Al5AsTe3Se (Imm2, orthorhombic) by r2SCAN meta-GGA (remark: doubtful: the cell and its end members may not have kept one structure) => E_mix (ref. Al5AsSe4 and Al5AsTe4, both Immm) 11.65 meV per atom